LDA predicts that Pt6GeSi2 (space group P-6) has a density of states N(E) averaged over approximately E_F ± 0.2 eV of 0.211 states/eV per atom.

PBEsol gives MoRu2 (space group Fd-3m, #227) a density of states N(E) averaged over approximately E_F ± 0.2 eV of 1.399 states/eV per atom.

RPBE gives MoN2Zr (space group R-3m, #166) a density of states N(E) averaged over approximately E_F ± 0.2 eV of 0.536 states/eV per atom.

WC predicts that CoGeNiSi (space group P21, #4) ((001) biaxial strain, ε = +1.6%) has a density of states N(E) averaged over approximately E_F ± 0.2 eV of 0.480 states/eV per atom, a ΔE vs. the undeformed cell of 4.961 meV per atom and an average in-plane stress (tensile positive) of 3.994 GPa.

r2SCAN gives C3Mo2NZr2 (space group R-3m, #166) a density of states N(E) averaged over approximately E_F ± 0.2 eV of 0.341 states/eV per atom.

PBEsol predicts that IrPt3Si4 (space group Pm, #6) has a density of states N(E) averaged over approximately E_F ± 0.2 eV of 0.238 states/eV per atom.

SCAN gives SnGe9 (space group R3m) (remark: doubtful) a density of states N(E) averaged over approximately E_F ± 0.2 eV of 0.035 states/eV per atom.

PBEsol predicts that indium bismuthide (InBi) (space group Fm-3m, #225) has a density of states N(E) averaged over approximately E_F ± 0.2 eV of 0.632 states/eV per atom and a mean Fermi speed of 11.15 10⁵ m/s.

SCAN predicts that AsCrLuS (space group P4/nmm, #129) has a density of states N(E) averaged over approximately E_F ± 0.2 eV of 0.201 states/eV per atom and a maximum local spin moment of 3.260 Bohr magnetons.

rev-vdW-DF2 gives C2PbSi (space group Pmm2, #25) (P = 0.5 GPa) a density of states N(E) averaged over approximately E_F ± 0.2 eV of 0.307 states/eV per atom and a mean Fermi speed of 7.979 10⁵ m/s.

AM05 gives Ta2Zr (space group Fd-3m, #227) a density of states N(E) averaged over approximately E_F ± 0.2 eV of 2.114 states/eV per atom.

rev-vdW-DF2 predicts that CdAsTe3 (space group C2/m) (-2% biaxial strain in the (001) plane) (remark: doubtful) has a density of states N(E) averaged over approximately E_F ± 0.2 eV of 0.250 states/eV per atom.

LDA predicts that L12 ScPd3 (space group Pm-3m) has a density of states N(E) averaged over approximately E_F ± 0.2 eV of 0.664 states/eV per atom and a mean Fermi speed of 3.650 10⁵ m/s.

PBEsol predicts that half-Heusler NiSbTm has a density of states N(E) averaged over approximately E_F ± 0.2 eV of 3.175 states/eV per atom, a mean Fermi speed of 0.616 10⁵ m/s, a spin polarization P close to the Fermi level of -89.19 % and a maximum local spin moment of 1.494 Bohr magnetons.

r2SCAN gives C6GeSi3 (space group Cm, #8) a density of states N(E) averaged over approximately E_F ± 0.2 eV of 0.083 states/eV per atom.

LDA predicts that Co6TaW (space group P4/mmm, #123) has a density of states N(E) averaged over approximately E_F ± 0.2 eV of 0.988 states/eV per atom.

PBEsol+SOC predicts that δ-tungsten mononitride (space group P-6m2, #187) has a density of states N(E) averaged over approximately E_F ± 0.2 eV of 0.513 states/eV per atom and a mean Fermi speed of 6.793 10⁵ m/s.

PBEsol gives AuLiSnZn (space group F-43m, #216) (P = 6 GPa) a density of states N(E) averaged over approximately E_F ± 0.2 eV of 0.213 states/eV per atom and a mean Fermi speed of 10.81 10⁵ m/s.

PBEsol gives Cu3Pb (space group P-6m2, #187) (in the unit cell of Cu3Ge) a density of states N(E) averaged over approximately E_F ± 0.2 eV of 0.287 states/eV per atom and a mean Fermi speed of 9.933 10⁵ m/s.

PBE predicts that BaBi2CaGa2 (space group P2/m, #10) (under uniaxial strain of +2.4% in the [100] direction) has a density of states N(E) averaged over approximately E_F ± 0.2 eV of 0.363 states/eV per atom.

PBEsol predicts that N2NbZr (space group P4/mmm, #123) ((001) biaxial strain, ε = -0.5%) has a density of states N(E) averaged over approximately E_F ± 0.2 eV of 0.426 states/eV per atom, a ΔE vs. the undeformed cell of 1.233 meV per atom and an average in-plane stress (tensile positive) of -3.604 GPa.

AM05 gives elemental silver (Ag) (space group Im-3m, #229) (remark: doubtful) a density of states N(E) averaged over approximately E_F ± 0.2 eV of 0.271 states/eV per atom.

PBEsol predicts that CoLuRh (space group Imma, #74) ((001) plane strained biaxially by +3%, remaining dimensions unchanged) has a density of states N(E) averaged over approximately E_F ± 0.2 eV of 1.179 states/eV per atom, a spin polarization P close to the Fermi level of -35.28 %, a maximum local spin moment of 1.339 Bohr magnetons, a ΔE vs. the undeformed cell of 24.70 meV per atom and an average in-plane stress (tensile positive) of 7.723 GPa.

PBE predicts that C4HfZr3 (space group Pm-3m, #221) ((110) biaxial strain, ε = +1.2%) has a density of states N(E) averaged over approximately E_F ± 0.2 eV of 0.143 states/eV per atom.

PBEsol gives AuPd3Sn4 (space group C2/m, #12) a density of states N(E) averaged over approximately E_F ± 0.2 eV of 0.453 states/eV per atom.

PBE gives L12 trinickel silicide ((111) plane strained biaxially by +3.6%, remaining dimensions unchanged) (remark: doubtful) a density of states N(E) averaged over approximately E_F ± 0.2 eV of 0.498 states/eV per atom.

rev-vdW-DF2 predicts that AsBrSn2 (space group Amm2, #38) (under uniaxial strain of +3% in the [100] direction) (remark: doubtful) has a density of states N(E) averaged over approximately E_F ± 0.2 eV of 0.099 states/eV per atom.

PBE gives L12 CuPt3 (space group Pm-3m, #221) (+3.6% shear deformation between [110] and [001]) a density of states N(E) averaged over approximately E_F ± 0.2 eV of 0.861 states/eV per atom, a mean Fermi speed of 3.850 10⁵ m/s, a ΔE vs. the undeformed cell of 5.894 meV per atom and a shear stress σ_s of 3.561 GPa.

LDA predicts that a 2D sheet of HfSSe3Ti (remark: doubtful) has a density of states N(E) averaged over approximately E_F ± 0.2 eV of 0.139 states/eV per atom.

PBEsol gives rock salt titanium mononitride a density of states N(E) averaged over approximately E_F ± 0.2 eV of 0.403 states/eV per atom, a mean Fermi speed of 7.338 10⁵ m/s, a Hill shear modulus of 199.2 GPa, an E_Hill of 490.2 GPa, a C11 of 645.2 GPa and a C12 of 132.3 GPa. In experiments on it, the shear modulus is 173 GPa (Brillouin scattering), the Young's modulus is 450 GPa (298 K), the C11 is 625 GPa (cubic) and the C12 is 171 GPa (cubic).

GFN1-xTB (tight binding) predicts that CSi7 (space group Cm, #8) has a density of states N(E) averaged over approximately E_F ± 0.2 eV of 0.113 states/eV per atom.

PBE gives sodium trichloromercurate (NaHgCl3) (space group Pm-3m, #221) a density of states N(E) averaged over approximately E_F ± 0.2 eV of 0.077 states/eV per atom.